Computed values

According to GGA-PBEsol, V_Ni⁰ (12-fold site) in Ni₆In₂C (P4/mmm) (simulation box of 36 atoms) has a near-Fermi-level density of states (DOS, window half-width ≈ 0.4 eV) of 0.618 states/eV per atom.

At the GGA-PBEsol level, CuZnCr4S8 (F222) shows a near-Fermi-level density of states (DOS, window half-width ≈ 0.4 eV) of 0.333 states/eV per atom, a spin polarisation in the vicinity of the Fermi level of 84.25 % and a maximum atom-resolved spin moment of 2.617 μB.

According to GGA-PBEsol, Cu_Au in Ta₄AuSiC₂ (P-6m2) (1 out of 4) has a near-Fermi-level density of states (DOS, window half-width ≈ 0.4 eV) of 0.450 states/eV per atom.

According to r²SCAN+SOC, Zr_Sc in ScTiNi (Pnma) (1 out of 8) has a near-Fermi-level density of states (DOS, window half-width ≈ 0.4 eV) of 0.729 states/eV per atom.

At the r²SCAN level, Zr4Ir3Co (Pm) shows a near-Fermi-level density of states (DOS, window half-width ≈ 0.4 eV) of 0.631 states/eV per atom.

At the r²SCAN-L level, V_Nb⁰ (site 1 of 4) in TaNb₄CN₄ (I4mm) (simulation box of 50 atoms) (remark: doubtful: the average over energy may be far from the value at the Fermi level itself, and can even change the other way) shows a near-Fermi-level density of states (DOS, window half-width ≈ 0.4 eV) of 0.376 states/eV per atom.

According to r²SCAN, V_Hf⁰ (site 2 of 2) in ordered Hf₀.₇₅Ti₀.₂₅Ir₃ (P4/mmm) (simulation box of 32 atoms) has a near-Fermi-level density of states (DOS, window half-width ≈ 0.4 eV) of 0.754 states/eV per atom.

According to r²SCAN, Se_Sb (next to 3 Al, 1 In and 2 Sb) in In₂AlSb₃ (P1) (1 out of 18) has a near-Fermi-level density of states (DOS, window half-width ≈ 0.4 eV) of 0.357 states/eV per atom.

At the HSEsol level, Ba2Sr8Mg (C2/m) shows a near-Fermi-level density of states (DOS, window half-width ≈ 0.4 eV) of 1.169 states/eV per atom.

According to GGA-PBEsol, O substituting for F in RbF2 (I4/mmm) (1 in 16) has a near-Fermi-level density of states (DOS, window half-width ≈ 0.4 eV) of 0.996 states/eV per atom.

At the GGA-PBEsol level, Ni9Al3C (P4/mmm) shows a near-Fermi-level density of states (DOS, window half-width ≈ 0.4 eV) of 0.608 states/eV per atom.

According to r²SCAN+D3(BJ), PdNb₂S₄Se₂ (C2/m) has a near-Fermi-level density of states (DOS, window half-width ≈ 0.4 eV) of 0.156 states/eV per atom.

At the HSE level, MgLaPt (P31m) shows a near-Fermi-level density of states (DOS, window half-width ≈ 0.4 eV) of 0.613 states/eV per atom.

At the SOGGA level, PtCu₆ (I4/mmm) shows a near-Fermi-level density of states (DOS, window half-width ≈ 0.4 eV) of 0.395 states/eV per atom.

According to GGA-PBEsol, Ga substituting for Ge in Y2Rh3Ge (R-3m) (1 in 4) has a near-Fermi-level density of states (DOS, window half-width ≈ 0.4 eV) of 0.540 states/eV per atom.

According to HSE, Ca6Sb5P (P31m) has a near-Fermi-level density of states (DOS, window half-width ≈ 0.4 eV) of 0.093 states/eV per atom.